Calculated properties

Formula	Space group	System	Method	Remark	Surface formation energy [J m⁻²]
NaSb	P21/c	(001) surface, 16.4 Å film	DFT (LDA)	doubtful: it includes the strain energy of another functional's geometry	0.30
rhombohedral MgPbCSe(11-20) slab	R3m	5.9 Å film	DFT (PBE)	doubtful: it includes the strain energy of another functional's geometry	-0.66
orthorhombic ZrGe2SiO8(010) slab	Cmmm	9.6 Å film	rigid-ion Morse (force field)	-	1.91
GeSi2N4	P21/m	(010) surface, 4.5 Å film	revTPSS	doubtful: it includes the strain energy of another functional's geometry	2.62
tetragonal Li2CaSi(110) slab	P4/mmm	10.0 Å film	DFT (PBE)	-	0.38
orthorhombic CaGa(100) slab	Cmcm	7.9 Å film	DFT (PBEsol)	-	0.81
rhombohedral GaAlO3(11-20) slab	R3c	7.3 Å film	DFT (PBEsol)	-	1.79
L12 Pt3Ni	Pm-3m	(111) surface, 6.7 Å film	MEAM (force field)	not the ground state	1.68
orthorhombic diplatinum silicide(010) slab	Pnma	7.3 Å film	WC	-	1.93
monoclinic Ni2GeSi(010) slab	P21/m	6.9 Å film	SevenNet-0 (machine-learned potential)	-	1.29
trigonal tellurium(10-11) slab	P3121	18.9 Å film	DFT (PBEsol)	doubtful: the cells may differ in a second way, such as a distortion that only some of them made, so their differences needn't come from the stated change	0.31
trigonal TiCuAl(11-20) slab	P3m1	5.6 Å film	DFT (LDA)	doubtful: it includes the strain energy of another functional's geometry	1.84
ε-FeSi-type nickel monosilicide(001) slab	-	9.0 Å film	PET-OMat-S (machine-learned potential)	-	0.84
tetragonal CaNi2Si2(100) slab	I4/mmm	4.0 Å film	PET-OMat-S (machine-learned potential)	-	1.28
trigonal MnNbP2(10-10) slab	P-3m1	11.5 Å film	MACE-MPA-0 (machine-learned potential)	-	1.31
tetragonal Ti2ZrCN2(110) slab	I4mm	4.4 Å film	DFT (PBEsol)	-	1.71